crystal	system	functional	remark	valence band edge Ev relative to the upper vacuum level (at fractional position 0.15 along the line from Γ to K) [eV]	VBM weight on layer 1 from the bottom [%]	VBM weight on layer 2 from the bottom [%]	VBM weight on layer 3 from the bottom [%]	VBM weight on layer 4 from the bottom [%]	Γ-valley conduction band edge Ec relative to the vacuum level on the upper side [eV]
4-layer stack of InSe in AbbA BaaB AccA CaaC stacking	site letters run upward through the stack, cations lowercase and anions uppercase	rev-vdW-DF2 with spin-orbit coupling	not checked against measurements	-5.625	15	35	35	16	-5.026